DFT results

PBEsol + Boltzmann transport with a constant mean free path run on Ir₃Y₅ (P6₃/mcm, no. 193), r²SCAN geometry (remark: the same calculation in r2SCAN missed its lab check; the structure isn't fully relaxed; the mean Hall coefficient's sign depends on the scattering that is assumed) finished: apparent carrier density from the size of the mean Hall coefficient at 295 K = 1.68 ×10²² cm⁻³, Hall mobility at 295 K per nm of mean free path = 1.23 cm²/(V s)
GGA-PBEsol run on wurtzite GaN doped with 4.17% Er on the cation sites, zero pressure, one Ga₄₆Er₂N₄₈ SQS (remark: not checked against measurements) finished: lattice constant a = 3.206 Å, lattice constant c = 5.207 Å
RPBE ΔSCF on r2SCAN+rVV10 geometries run on bare (111)-oriented copper surface, surface Cu atom (bonded to 9 Cu, and to Zr of the adsorbate; 0.3 Å below the adsorbate-free surface's top heavy atom) beside intact adsorbed ZrI4, surface coverage 1.14 nm⁻² (remark: its lab check passed, but had no case like this) finished: core-level Cu 2p3/2 binding energy (from the Fermi level, calibrated to one measured line) = 933.31 eV, core-level Cu 2p3/2 binding-energy shift (relative to the substrate's own line) = 0.50 eV
r²SCAN run on hafnon (hafnium silicate), B replacing Si, in the q = -1 charge state (remark: such values missed their lab check; the frozen core may make Si's shifts 10 to 20% too large) finished: initial-state Si 2p binding-energy shift from the perfect crystal (one atom 3.6 Å from the defect's centre) = -0.27 eV
GGA-PBEsol run on Cl/Si(001)-(2×1), band of the Si-Cl stretch of Cl bonded to Si (one mode per cell) at the reacting site before the step SiCl2(g) + Cl* → SiCl3* (at a surface Si atom), cell area 2.4 nm² (remark: not checked against measurements) finished: infrared intensity (per cell, field normal to the surface) = 11 km/mol
rev-vdW-DF2//r2SCAN+rVV10 run on 1,3-dimethylimidazol-2-ylidene adsorbed on 4H-SiC(0001), with one OH on each top Si atom, molecularly adsorbed at 1.02 per nm² (remark: not checked against measurements; an idealized termination; at best metastable, as a reacted form is lower in r2SCAN+rVV10) finished: adsorption energy (negative if bound) = -0.70 eV
PBEsol on r2SCAN+rVV10 geometries run on BaTiO₃ (perovskite, 8 f.u.) with 1 Ga-for-Ti and 1 Nb-for-Ti substitutions, most stable configuration found, fully relaxed, monoclinic Cm, pseudocubic a ≤ b ≤ c (remark: not checked against measurements) finished: mean Born effective charge of Ba along a = 2.79 e, mean Born effective charge of Ba along b = 2.79 e, mean Born effective charge of Ba along c = 2.83 e, mean Born effective charge of Ti along a = 6.28 e, mean Born effective charge of Ti along b = 6.28 e, mean Born effective charge of Ti along c = 6.03 e
r2SCAN ΔSCF on r2SCAN+rVV10 geometries run on bare (111)-oriented iridium surface, Ga atom (bonded to 3 C) of intact adsorbed GaMe3, surface coverage 0.98 nm⁻² (remark: not checked against measurements; at best metastable, as a reacted form is lower) finished: initial-state part of the Ga 2p3/2 shift (relative to Ga bonded to 3 C in gaseous GaMe3, after adding the adsorbate-free surface's work function) = 1.55 eV
B2GP-PLYP-D3(BJ)//ωB97X-D3(BJ) run on the gas-phase dissociative electron attachment e⁻ + V(SH)3 → V(SH)2⁻ + SH (remark: not checked against measurements) finished: thermochemical threshold energy at 0 K = 1.26 eV
RPBE on r2SCAN geometries run on HfO2, recoiling O atom, monoclinic baddeleyite structure, axes a < b < c, β = 99°, bonded to 4 Hf, 192-atom cell at 0 K, kicked about 3° off [001], 50° from pointing at a bonded neighbour, on a line that passes 0.2 Å from the O atom 2.6 Å ahead, one trajectory after a recoil of 20.6 eV (remark: not checked against measurements; may be off, as a trajectory didn't conserve energy well) finished: potential energy over the perfect crystal's (at the trajectory's highest frame) = 15.81 eV
CCSD(T)//ωB97X-D3(BJ) run on gas-phase DI process e⁻ + ScCl₃(CO) → 2e⁻ + ScCl₃⁺ + CO (remark: not checked against measurements) finished: thermochemical threshold energy at 0 K = 11.79 eV
r2SCAN + a Boltzmann size-effect model run on epsilon-SnCu₃ (Pmmn, no. 59), top surface (101), transport along [010], monocrystalline, completely diffuse boundary scattering, cell chosen with a < b (remark: not checked against measurements; its bulk resistivity comes from a calculation that missed its lab check) finished: thin-film resistivity at 295 K (5 nm thick) = 15.0 μΩ cm, thin-film resistivity at 295 K (10 nm thick) = 10.8 μΩ cm, thin-film resistivity at 295 K (20 nm thick) = 8.48 μΩ cm
DLPNO-CCSD(T)/CBS//B3LYP-D4 plus ωB97M-V/SMD solvation run on aqueous cleavage of the Si-H bond of SiH(SiH3)2-H (a cluster model of silicon) by HF2⁻ with NH4⁺, associative route in 1 M pre-associated etchant with 3 extra explicit solvent waters (remark: this method missed its lab check) finished: Gibbs energy barrier at 25 °C (largest rise from the reactants or any minimum reached first) = 94.5 kJ/mol, log10 of the Eyring rate per bond in s⁻¹ (25 °C, 1 mol/L of preassociated etchant) = -3.8
rev-vdW-DF2//r2SCAN+rVV10 run on bare Co(0001), reaction MoCp2H2 → MoH(C5H5)2* + H* (MoCp2H2 = bis(cyclopentadienyl)dihydridomolybdenum), 0.84 nm² cell (remark: not checked against measurements) finished: reaction energy (from the separated reactants to the adsorbed products, with the surface annealed) = -2.02 eV
r2SCAN+rVV10//rev-vdW-DF2 run on reaction Ru(acac)3* → Ru(CH3C(O)CHC(CH2)O)(acac)2* + H* on Ru(0001) precovered with 5.0 H per nm², 1.59 nm² cell, acac: acetylacetonate (remark: the same calculation in rev-vdW-DF2 missed its lab check on clean surfaces' barriers; the search may have missed a lower arrangement of the layer; any barrier to entering the layer is left out) finished: energy of the transition state relative to the gas-phase reactant = -3.48 eV
r²SCAN run on Rh (Fm-3m), Hf on Rh's site at the top of the slip by 1/6[11-2] on (111) finished: Bader charge of Hf (on the site nearest the fault plane) = 1.77 e, distance from Hf to its nearest atom (on the site nearest the fault plane) = 2.66 Å, Bader charge of Hf (far from the fault) = 1.76 e, distance from Hf to its nearest atom (far from the fault) = 2.705 Å, relaxation volume (far from the fault) = 5.5 Å³